Computed values

Crystal	Theory	Spacing [Å]	Change of vacuum level on adding the sheet [eV]
Sb(01-12) contact to ZrS2 monolayer	r²SCAN+rVV10	3.189	1.008